Ag2KAsO4 (space group I-42m) by r2SCAN+rVV10 → energy of formation -1.2 eV/atom
Al2ZnGeN4 (space group I-42m) by hybrid DFT (HSE06) → energy of formation -0.9 eV/atom
Y2O4 (space group P-3m1) by DFT (r2SCAN) → energy of formation -3.1 eV/atom
Al2PN (space group I-42d) by DFT (r2SCAN) → energy of formation -1.0 eV/atom
AlLa3O6 (space group Ia-3) by hybrid DFT (HSE06) → energy of formation -3.2 eV/atom
Ruddlesden-Popper Fe2La2BaO7 by DFT (r2SCAN) → energy of formation -2.8 eV/atom
Ga2TeSe2 (space group Cc) by DFT (r2SCAN) → energy of formation -0.6 eV/atom
Ge7Si9 (space group P1) by hybrid DFT (HSE06) → energy of formation 0.0 eV/atom
Sr3Ge2P4 (space group P21/c) by r2SCAN+rVV10 → energy of formation -1.0 eV/atom
Ag2Mg3 (space group I4/mmm) by r2SCAN+rVV10 → energy of formation -0.2 eV/atom
MnMg3Te4 (space group P-4m2) by DFT (r2SCAN) → energy of formation -0.9 eV/atom
Bi3In3Zr10 (space group P-62m) by DFT (r2SCAN) → energy of formation -0.4 eV/atom
Rb2U3O14Te2 (space group P-1) by r2SCAN+rVV10 → energy of formation -2.6 eV/atom
CsCl-type ZnMn by DFT (r2SCAN) → energy of formation -0.1 eV/atom
Ba2YAg5Se6 (space group C2/m) by DFT (r2SCAN) → energy of formation -1.2 eV/atom
BaSb3O6 (space group R-3) by DFT (r2SCAN) → energy of formation -1.6 eV/atom
Ag2TeS2 (space group C2/m) by r2SCAN+rVV10 → energy of formation 0.0 eV/atom
AlAuY2 (space group Fm-3m) by DFT (r2SCAN) → energy of formation -0.6 eV/atom
Ga3RhSc (space group Pnma) by DFT (r2SCAN) → energy of formation -0.7 eV/atom
NiIrF6 (space group R-3) by DFT (r2SCAN) → energy of formation -1.9 eV/atom
Rb2Te3 (space group Pnma) by HSEsol → energy of formation -0.8 eV/atom
ScZnKTe3 (space group Cmcm) by r2SCAN+rVV10 → energy of formation -1.2 eV/atom
Mg3SeS2 (space group C2/c) by r2SCANh → energy of formation -1.6 eV/atom
Ni5Lu (space group P6/mmm) by DFT (r2SCAN) → energy of formation -0.3 eV/atom
TeSe4I (space group C2/m) by vdW-DF-cx → energy of formation 0.1 eV/atom
NiZnSn (space group F-43m) by r2SCAN+rVV10 → energy of formation -0.2 eV/atom
Cr7P6O24 (space group P-1) by r2SCAN+U → energy of formation -2.4 eV/atom
GaInSeS2 (space group Cmc21) by hybrid DFT (HSE06) → energy of formation -0.7 eV/atom
GaZnLiSe3 (space group Cm) by r2SCAN+rVV10 → energy of formation -1.0 eV/atom
CuIr2 (space group P-3m1) by DFT (r2SCAN) → energy of formation 0.1 eV/atom
PaYO4 (space group I41/amd) by DFT (r2SCAN) → energy of formation -4.0 eV/atom
GaPtSc (space group Pnma) by r2SCAN+rVV10 → energy of formation -1.1 eV/atom